{"formula": "gaseous ScCl3(NMe3)⁻", "case": "doublet, anion of: trichloro(trimethylamine)scandium", "xc": "ωB97X-D3(BJ)", "shortest center-to-ligand Sc-Cl distance [angstrom]": 2.435, "maximum Sc–Cl distance (central atom to ligand) [angstrom]": 2.473, "distance between Sc and N [angstrom]": 2.418, "smallest angle between two Sc–Cl bonds at the same Sc atom [°]": 113, "θ_max(Cl–Sc–Cl) [°]": 128, "min ∠Cl-Sc-N [°]": 87}